First-principles data

Hf₄RhCu (space group Cmmm) was studied in r²SCAN+rVV10, where its B0 equals 148 GPa.
Within r²SCAN, BaRh₅P₂ (space group Immm) is found to have a B0 of 146 GPa.
Cu₆ScO₈ (space group Fm3̄m) was studied in r²SCAN, where its B0 equals 152 GPa.
Hf₂NiGa₃ (space group Cm) was studied in r²SCAN, where its B0 equals 141 GPa.
Within r²SCAN+rVV10, FeCo₄Al (space group P3m1) is found to have a B0 of 192 GPa.
Nd₅AlSe₄ (space group I4/m) was studied in r²SCAN+rVV10, where its B0 equals 71 GPa.
Within r²SCAN, C15 HfMo₂ is found to have a B0 of 205 GPa.
Within GGA-PBEsol, Hf4NbN4 (space group I4/m) is found to have a B0 of 256 GPa.
Within r²SCAN+rVV10, YAgIn₂ (space group I4/mmm) is found to have a B0 of 72 GPa.
Within r²SCAN+rVV10, Zn₅In₂Te₈ (space group I4̄m2) is found to have a B0 of 41 GPa.
Within r²SCAN, Lu2In (space group P63/mmc) is found to have a B0 of 64 GPa.
Within r²SCAN, AgCuAl₂S₄ (space group I4̄2m) is found to have a B0 of 81 GPa.
sigma-Ni₂P₂O₇ (space group P2₁/c) was studied in r²SCAN+U, where its B0 equals 137 GPa.
CsYS₄ (space group P4/nbm) was studied in r²SCAN+rVV10, where its B0 equals 48 GPa.
Li₂Ni₃MnO₆ (space group C2) was studied in r²SCAN+U, where its B0 equals 162 GPa.
Within r²SCAN, α-Zr (space group P63/mmc) is found to have a B0 of 95 GPa. Measurements on Zr (P63/mmc) find a bulk modulus of 91 GPa (hexagonal).